First-principles data

PBEsol ΔSCF on r2SCAN+rVV10 geometries run on β-Si3N4(0001) carrying 6.0 F nm⁻² and 6.0 NH nm⁻², Cl atom (bonded to Ta; Cl-Ta 2.30 Å; one of 4 alike) of intact adsorbed TaCl5, adsorption density 0.67 nm⁻² (remark: not checked against measurements) finished: core-level Cl 2p3/2 binding-energy shift (relative to Cl bonded to Ta in gaseous TaCl5, a mean over 5 such atoms) = -1.41 eV
r2SCAN ΔSCF on r2SCAN+rVV10 geometries run on bare Ge(100), with buckled dimers (p(2×2)), Cl atom (in Cl3Si; bonded to Si; one of 6 alike) of the adsorbed product of the step Si2Cl6 → SiCl3* + SiCl3* (SiCl3 = trichlorosilyl), coverage 0.78 per nm² (remark: not checked against measurements; the product may have lower forms) finished: core-level Cl 2p3/2 binding-energy shift (relative to Cl bonded to Si in gaseous Si2Cl6) = -2.14 eV, initial-state part of the Cl 2p3/2 shift (relative to Cl bonded to Si in gaseous Si2Cl6) = -0.43 eV, final-state (screening) part of the Cl 2p3/2 shift (relative to Cl bonded to Si in gaseous Si2Cl6) = -1.71 eV
HSE06 ΔSCF on r2SCAN+rVV10 geometries run on GaAs(110), with one OH on each top Ga and one H on each top As, Cl atom (in Cl3Ti; bonded to Ti; accepting an H bond from O; one of 3 alike) of the adsorbed product of the step O-H* + TiCl4 → O-TiCl3* + HCl, coverage 0.74 per nm² (remark: not checked against measurements; the surface is metastable, as it has a lower form; the product may have lower forms) finished: core-level Cl 2p3/2 binding-energy shift (relative to Cl bonded to Ti in gaseous TiCl4) = -1.77 eV
HSE06 ΔSCF on r2SCAN+rVV10 geometries run on pristine Cu2O(111), Cl atom (in Cl4Si2; bonded to Si; one of 3 alike) of reacted Si2Cl6 (split into Cl4Si2 (on Cu and O) and 2 × Cl (on Cu)), adsorption density 0.81 nm⁻² (remark: not checked against measurements; another termination may be more stable; the surface is metastable, as it has a lower form; other products may be lower) finished: core-level Cl 2p3/2 binding-energy shift (relative to Cl bonded to Si in gaseous Si2Cl6) = -1.65 eV
r2SCAN ΔSCF on r2SCAN+rVV10 geometries run on pristine InAs(110), Cl atom (in Cl3Ti; bonded to Ti; one of 3 alike) of the adsorbed product of the step TiCl4 → TiCl3* + Cl*, adsorption density 0.64 nm⁻² (remark: not checked against measurements; the product may have lower forms) finished: core-level Cl 2p3/2 binding-energy shift (relative to Cl bonded to Ti in gaseous TiCl4) = -1.81 eV, initial-state part of the Cl 2p3/2 shift (relative to Cl bonded to Ti in gaseous TiCl4) = 0.10 eV, final-state (screening) part of the Cl 2p3/2 shift (relative to Cl bonded to Ti in gaseous TiCl4) = -1.91 eV
RPBE ΔSCF on r2SCAN+rVV10 geometries run on Si-terminated bare CoSi2(111) surface (outermost trilayer Si-Co-Si), Cl atom (bonded to W; Cl-W 2.30 Å) of intact adsorbed WCl5, adsorption density 0.91 nm⁻² (remark: not checked against measurements; may be in another magnetic state; at best metastable, as a reacted form is lower) finished: core-level Cl 2p3/2 binding-energy shift (relative to Cl bonded to H in gaseous HCl, after adding the adsorbate-free surface's work function) = -4.39 eV
PBEsol ΔSCF on r2SCAN+rVV10 geometries run on bare monoclinic HfO2(001), Cl atom (in AlCl2; bonded to Al, and to Hf of the surface) of reacted AlCl3 (split into AlCl2 (on Hf and O) and Cl (on Hf)), coverage 0.95 per nm² (remark: not checked against measurements; the surface is metastable, as it has a lower form; other products may be lower) finished: core-level Cl 2p3/2 binding-energy shift (relative to Cl bonded to Al in gaseous AlCl3) = -1.98 eV
r2SCAN ΔSCF on r2SCAN+rVV10 geometries run on bare Rh(111) slab, Cl atom (bonded to 3 Rh of the surface) of reacted SiHCl3 (split into Cl2Si (on Rh), H (on Rh) and Cl (on Rh)), adsorption density 1.01 nm⁻² (remark: not checked against measurements; other products may be lower) finished: core-level Cl 2p3/2 binding-energy shift (relative to Cl bonded to Si in gaseous SiHCl3, after adding the adsorbate-free surface's work function) = -2.87 eV, initial-state part of the Cl 2p3/2 shift (relative to Cl bonded to Si in gaseous SiHCl3, after adding the adsorbate-free surface's work function) = 0.78 eV, final-state (screening) part of the Cl 2p3/2 shift (relative to Cl bonded to Si in gaseous SiHCl3, after adding the adsorbate-free surface's work function) = -3.65 eV